First-principles data

LAK on r2SCAN geometries run on a-InZnO (In:Zn = 1:2), O atom (bonded to 2 In and 2 Zn at 1.90 to 2.09 Å), defect-free, quenched sample 2 (remark: such values missed their lab check; a learned potential made the glass) finished: C_Q(¹⁷O) = 2.16 MHz
r2SCAN meta-GGA run on a-InGaZnO (In:Ga:Zn = 1:4:1), O atom (bonded to 1 In and 2 Ga; 3.75 Å from the defect) at interstitial H (charge -1; as H on metal; nearest metals In at 1.9 Å, In at 2.0 Å, Zn at 2.8 Å, In at 2.9 Å and Ga at 3.2 Å) (remark: such values missed their lab check; a learned potential made the glass; usually not the lowest form at this charge) finished: C_Q(¹⁷O) = 4.95 MHz, EFG asymmetry parameter η = 0.63
r2SCAN meta-GGA run on an O vacancy with added NH near the interface of amorphous HfO2 on amorphous InGa3Zn2O8, 0.2 Å into the amorphous HfO2 from interface 1 (remark: one site in one model; shallow levels aren't counted; the passivant doesn't stay bonded at the defect; includes a wider rearrangement of the stack) finished: thermodynamically stable charge state for all Fermi levels in the gap of amorphous InGa3Zn2O8 = 4 e
DFT-LDA run on defective SrHfO3 in the perovskite structure with 1 O vacancy and 2 Hf-site Ga per 8 f.u., lowest arrangement found, stress-free, space group Amm2, pseudocubic axes a ≤ b ≤ c (remark: the same calculation in PBEsol on the r2SCAN+rVV10 structure missed its lab check; its symmetry isn't settled) finished: optical dielectric constant ε_opt (E ∥ a) = 4.42, ε^∞_bb = 4.42, optical-frequency dielectric constant for E ∥ c = 4.29
r2SCAN+rVV10 run on slab model of the orthorhombic Pca21 HfO2 (001) surface (free-standing, 6 cation layers), polar axis c, 1×2 cell, with 2 × (OH⁻ added on the positive face and H⁺ added on the negative face), doped with 2 Sm for Hf and 1 O vacancy per 52 Å² cell, dopants in the outermost cation layer at the polarization's negative face (remark: not checked against measurements) finished: solution energy (taking up bixbyite Sm2O3 and giving off monoclinic HfO2) = -0.550 eV per Sm
rev-vdW-DF2//r2SCAN+rVV10 run on 1,3-dimethylimidazol-2-ylidene adsorbed on bare monoclinic WO3(001), coverage 0.92 per nm², intact (remark: a self-trapped state could be lower; the gap nearly closes, so it's sensitive to the cell and method) finished: binding energy to the surface (negative if bound) = -2.98 eV
optB88-vdW//rev-vdW-DF2 run on the reaction Al(CH3CH(CH2)CH3)(acac)* → Al(acac)* + CH3CH(CH2)CH3* on Al-terminated RuAl(100), acac: acetylacetonate (remark: the same calculation in rev-vdW-DF2 missed its lab check) finished: Ea from the adsorbed reactant = 1.09 eV
rev-vdW-DF2//r2SCAN+rVV10 run on OH/H-terminated Si(100)-(2×1) (one of each per dimer, all OH on the same side of the dimer row), reaction O-H* + SiCl4 → O-SiCl3* + HCl (first ligand exchange), 1.18 nm² cell (remark: r2SCAN+rVV10 missed its lab check on barriers) finished: activation energy Ea measured from the adsorbed state = 0.51 eV, barrier height measured from the separated reactants = 0.15 eV, reverse barrier height measured from the adsorbed product state = 0.87 eV, overall energy barrier including desorption (largest rise from any state to a subsequent one) = 0.51 eV
HISS run on F interstitial defect in a low-density amorphous InGaZnO4 network (5.53 g cm⁻³), at a site where it rests at charge -1 as a fluoride ion, with F bonded to Ga at 2.00 Å, In at 2.20 Å, Fermi level at the conduction band minimum, against ½F2 (remark: a learned potential made the glass; not checked against measurements; one site in one model) finished: energy of formation for charge state -1 = -3.58 eV
HSE06 + Boltzmann transport with a constant mean free path run on Ni12Lu2P7 (#174), r2SCAN structure (remark: the same calculation in r2SCAN missed its lab check; a component's sign depends on the scattering that is assumed; so anisotropic that a polycrystal's value can lie far from the mean) finished: ordinary RH (B ∥ a, B → 0, 295 K) = 2.65 ×10⁻¹⁰ m³/C, RH (ordinary, B → 0, B ∥ c, T = 295 K, negative if electron-like) = 5.25 ×10⁻¹⁰ m³/C, directional mean of the ordinary Hall coefficient for ωcτ ≪ 1 at 295 K (RH < 0 for electrons) = 3.52 ×10⁻¹⁰ m³/C
r2SCAN+rVV10//rev-vdW-DF2 run on reaction Ir(C2H4)(Cp)* → Ir(Cp)* + C2H4* on Si-terminated IrSi(011) (axes b < a < c) (remark: the same calculation in rev-vdW-DF2 missed its lab check) finished: Ea from the adsorbed reactant = 0.53 eV
r2SCAN on HSE06 geometries run on monoclinic HfO2, vacant oxygen site paired with indium incorporated on the hafnium sublattice, charge -2, spin 1/2, on the O site with 3 Hf at a mean 2.08 Å, about C1 symmetry, nucleus: Hf with 6 O at 2.10 to 2.24 Å, with the most spin (remark: hardly checked against measurements for such a metal; the orbital term is left out, and may be large; the isotropic part lacks core polarization) finished: ¹⁷⁷Hf Fermi contact hyperfine interaction = -25.8 MHz, ¹⁷⁷Hf anisotropic hyperfine parameter b (A∥ = a + 2b) = 7.31 MHz
rev-vdW-DF2 run on SiH3I adsorbate on the Si termination of HfSi(210) (axis convention b < c < a) (remark: this method missed its lab check; some starts fell apart, so it may be short-lived) finished: ΔE_ads (negative for stable adsorption) = -1.96 eV, E_f [SiH4(g)/HI(g)/H2(g) reference] = -2.62 eV
r2SCAN+rVV10 run on 6-fold site of α-AlF3(01-12), ligand transfer F* + Hacac → acac* + HF, which hands acac to a top Al atom (originally bonded to 6 F), 1.92 nm² cell finished: net Bader charge on the reacting Al atom at the saddle point = 2.67 e, net Bader charge on the reacting F atom at the saddle point = -0.79 e, net Bader charge on the reacting H atom at the saddle point = 0.72 e
r2SCAN meta-GGA run on BAs (#216), H interstitial at the (111) CTB, a rotation twin, charge +1 (remark: not checked against measurements) finished: minimum segregation energy over sites in the planar fault, for the side of the polar fault on which the defect has the lower energy, negative if bound to the fault = -0.089 eV
HSE06-D3(BJ)//r2SCAN+rVV10 run on α-cristobalite SiO2(101) with an F coverage of 4.9 nm⁻², ligand transfer F* + AlCl(CH3)2 → CH3* + AlFCl(CH3), which hands CH3 to a top Si atom (originally bonded to 3 O and 1 F), 1.63 nm² cell (remark: r2SCAN+rVV10 missed its lab check on barriers; a higher saddle may lie on the way) finished: Ea from the adsorbed state = 0.87 eV, ETS − E_separated reactants = 0.27 eV, backward barrier from an intermediate = 1.58 eV, overall barrier including desorption (largest rise from any state to a later one) = 0.87 eV
B2GP-PLYP-D3(BJ)//ωB97X-D3(BJ) run on the gas-phase dissociative electron attachment e⁻ + TaCl → Ta + Cl⁻ (remark: not checked against measurements; a ground state's spin is unsure; spin-contaminated; an atom's spin-orbit lowering may be too small) finished: thermochemical threshold at 0 K = 0.75 eV
PBEsol ΔSCF on r2SCAN geometries run on bixbyite In2O3 (#206), oxygen self-interstitial paired with the oxygen self-interstitial, charge 0, atom: In with 7 O at 2.16 to 2.22 Å, 2.2 Å from the defect (remark: such values missed their lab check, which had only other elements) finished: In 3d binding energy shift with respect to the corresponding site in the pristine bulk = -0.04 eV, In 3d XPS chemical shift vs. the mean of all indium sites in the defect-free crystal = -0.03 eV
DD-RSH-CAM run on 2H-WSe2, nitrogen in an interstitial position (remark: a lower state may be missing; this method missed its lab check on levels) finished: emission linewidth at 300 K for electron capture by the 0 charge state = 0.18 eV
ωB97M-V//ωB97X-D3(BJ) run on process e⁻ + Ru(OH) → Ru⁻ + OH (DEA, gas phase) (remark: not checked against measurements; an atom's spin-orbit lowering may be too small) finished: thermochemical threshold at 0 K = 2.50 eV
r2SCAN meta-GGA run on amorphous In-Ga-Zn oxide (In:Ga:Zn = 3:1:2), O atom (neighbours Ga at 1.91 Å (which has 4 O), In at 2.14 Å (5 O), In at 2.14 Å (5 O); 2.58 Å from the defect) at an O vacancy (charge +2; the missing O was bonded to 3 In; nearest metals In at 2.1 Å, In at 2.2 Å, In at 2.6 Å, In at 2.7 Å and Zn at 3.6 Å) (remark: not checked against measurements; a learned potential made the glass; without the cell's charged background, about 0.2 eV higher per unit of positive charge; with the core hole its sign may differ) finished: initial-state chemical shift of the O 1s binding energy from its mean in the defect-free film = 0.79 eV, initial-state contribution to the O 1s binding energy shift, referenced to the same atom with no defect present = 0.61 eV
r2SCAN-D4//ωB97X-D3(BJ) run on dissociative electron capture by gaseous AlBr3(CO) to give AlBr2(CO) + Br⁻ (remark: not checked against measurements) finished: thermochemical threshold at 0 K = 0.76 eV
r2SCAN with HSE06 band edges + a polaron self-interaction correction run on wurtzite AlN (P63mc), Gd on Al's site (remark: the host's gap may be too narrow; 4f levels left out) finished: donor level (0/1+) above Ev = 0.56 eV, donor level (0/1+) below Ec = 5.04 eV
rev-vdW-DF2 run on 5-layer stack of InSe in AbbA BccB CaaC AbbA BccB stacking, sites lettered from the bottom, anions in capitals (remark: not checked against measurements) finished: in-plane lattice parameter a constrained to the monolayer value = 4.035 Å, binding energy per pair of adjacent layers = 15.87 meV Å⁻², Δφ (electrostatic potential in vacuum, above minus below) = -21.8 mV, 2D electric polarization along the upward surface normal = -0.193 pC/m